Compound & Symmetry & System & Theory & Remark & Result & expt. \\
\hline
SrMg6Al2 & P4/mmm & - & optB88-vdW & - & ΔH$_{f}$ -0.1 eV atom⁻¹ & - \\
rubidium manganese selenide RbMnSe$_{2}$ & I$\bar{4}$m2 & - & vdW-DF-cx & - & magnetization M 1.0 μB/atom & - \\
Fe-Pt compound Fe$_{3}$Pt$_{13}$ & Amm2 & - & DFT-LDA & - & DOS within ~0.4 eV of E$_{F}$ 1.107 states/eV per atom; spin polarisation near the Fermi level -14.19 %; max. atomic spin moment m$_{s}$ 3.162 μB & - \\
CoPbO6At & P312 & (11-20) surface, 5.2 Å film & r²SCAN & - & surface energy σ 0.6 J/m^2 & - \\
Mn-Ga-Sn compound MnGaSn & - & (001) slab, ~12 Å thick, outermost Sn replaced by In & r²SCAN & - & electron work function 4.4 eV & - \\
C$_{2}$HfP$_{2}$Zr$_{5}$ & Amm2 & - & PET-OMAD-S (machine-learned potential) & - & compression modulus 157 GPa & - \\
As$_{2}$SSe$_{3}$Sr & P1 & - & r²SCAN & - & compression modulus 21 GPa & - \\
HgZn4Te5 & Imm2 & (100) surface, 4.3 Å film & HSE03 & - & CBM depth below vacuum 3.1 eV & - \\
CsCl-type RuSi & Pm$\bar{3}$m & point defect Pb$_\text{Ru}$, 1-in-16 replacement & r²SCAN & - & lattice constant a 2.954 Å; mean dopant-site bond length (CN = 8) 2.725 Å; relative variation of the volume per atom 4.243 % & - \\
CaMgPt2Al & - & (100) film, about 10 Å thick, with In for the outermost Al & vdW-DF3-opt1 & doubtful & DOS within ~0.2 eV of E$_{F}$ 0.398 states/eV per atom & - \\
ScNi2Ag & P4/mmm & Ti substituting for Sc, 1 in 8 & r2SCAN+SOC & doubtful: it includes the strain energy of another functional's geometry & ΔE$_{sub}$ 0.9 eV & - \\
Y-Ti-Ni compound YTi$_{2}$Ni$_{9}$ & R$\bar{3}$m & - & N12 & - & DOS within ~0.4 eV of E$_{F}$ 1.132 states/eV per atom & - \\
calcium gold arsenide CaAuAs & P6$_{3}$mc & neutral point defect V$_\text{Ca}$, pure-element reservoirs, 24-atom supercell & SCAN+rVV10 & doubtful & formation energy 3.8 eV & - \\
FeGeSc$_{2}$Si & C2/m & - & SevenNet-0 (machine-learned potential) & - & ΔH$_{f}$ -0.8 eV atom⁻¹ & - \\
SnS & Cmc21 & sheet, 2 layers & HSE & - & CBM depth below vacuum 3.0 eV & SnS (Pnma): electron affinity = 3.65 eV (single crystal, 300 K, XPS and IPES) \\
Ni3ZnO7 & R-3 & - & DD-RSH-CAM & - & computed band-gap energy 3.0 eV & - \\
Y-Mn-Ni compound Y$_{3}$Mn$_{2}$Ni$_{7}$ & C2/m & point defect Co$_\text{Mn}$, 1-in-6 replacement & GGA-PBEsol & - & DOS within ~0.4 eV of E$_{F}$ 0.903 states/eV per atom; spin polarisation near the Fermi level -17.70 %; total spin moment per cell 20.07 μB; max. atomic spin moment m$_{s}$ 3.008 μB & - \\
BaP3 & C2/m & - & HSE & - & volume 25 Å3/atom & - \\
delta-Pd2Al3 & P-3m1 & (10-10) surface, 14.6 Å film & HSE & - & electron work function 4.5 eV & - \\
B$_{2}$GaInP$_{4}$ & P1 & - & GGA-PBEsol & - & volume 16 Å3/atom & - \\
yttrium palladium antimonide YPd$_{2}$Sb & P6$_{3}$/mmc & - & vdW-DF2 & doubtful: it includes the strain energy of another functional's geometry & ΔH$_{f}$ -0.7 eV atom⁻¹ & - \\
Co-Cu-Ni-Al compound Co$_{3}$Cu$_{2}$NiAl$_{6}$ & Pm & - & GGA-PBEsol & - & energy relative to the composition-weighted average of Co$_{5}$NiAl$_{6}$ and Cu$_{5}$NiAl$_{6}$ in their P2/m forms -11.62 meV atom⁻¹ & - \\
CrP & I41md & (100) surface, 9.0 Å film & PBEsol+DMFT & - & computed band-gap energy 0.0 eV & - \\
LaPdCuSn2 & P4/nmm & (100) surface, 4.5 Å film & r²SCAN & - & electron work function 4.2 eV & - \\
lanthanum bismuth oxide LaBiO$_{4}$ & C2/c & - & HSE & - & computed band-gap energy 2.7 eV & - \\
RuRh4 & I4/m & (001) surface, 7.5 Å film & rVV10 & - & electron work function 5.4 eV & - \\
Ta-Pd-Au compound Ta$_{2}$Pd$_{9}$Au & P4/mmm & - & OFR2 & - & DOS within ~0.4 eV of E$_{F}$ 0.305 states/eV per atom & - \\
YGe & Pnma & (100) surface, 7.9 Å film & DFT-LDA & doubtful: it includes the strain energy of another functional's geometry & surface energy σ 1.8 J/m^2 & - \\
Ge$_{3}$Mg$_{2}$O$_{8}$ & C2/m & - & HSE & - & computed band-gap energy 5.4 eV & - \\
Hf2Zr2S5Te3 & Pm & sheet, 3 layers & HSE06+D3(BJ) & - & DOS within ~0.2 eV of E$_{F}$ 0.084 states/eV per atom & - \\
Pt7Sn & Fm-3m & neutral Pt vacancy (next to 12 Pt), 32-atom cell, Pt-rich & GGA-PBEsol & doubtful & formation energy 1.4 eV & - \\
Lu-Sc-Ni-Ga compound LuScNiGa & I4/mmm & - & vdW-DF & doubtful: it includes the strain energy of another functional's geometry & energy relative to the composition-weighted average of Sc$_{2}$NiGa and Lu$_{2}$NiGa in their P4/mmm forms 7.644 meV atom⁻¹ & - \\